Computed values

- Si(110) with a monolayer of H (one on each outermost Si atom), etch step (*Si)(*SiH)2SiH + HCl(g) → (*Si)(*SiH)2SiCl + H2(g) (HCl replacing H), 1.25 nm² cell: r²SCAN+rVV10 (remark: this method missed its lab check on barriers) E_a (from the adsorbed state) 1.36 eV, transition-state energy minus the sum of the isolated reactant energies 1.23 eV, reverse barrier height measured from the adsorbed product state 1.29 eV
- OH-terminated SiO2(101) (α-cristobalite, single silanols, 4.9 OH nm⁻²), etch step (*O)3SnF + H2O(g) → (*O)2SnF(OH)···*OH (H2O adding across the Sn-O back bond; Sn in place of the reacting Si atom), 1.63 nm² cell: RPBE//r²SCAN+rVV10 (remark: r2SCAN+rVV10 missed its lab check on barriers) E_a (from the adsorbed state) 0.59 eV, transition-state energy minus the sum of the isolated reactant energies 0.25 eV, reverse activation barrier 0.39 eV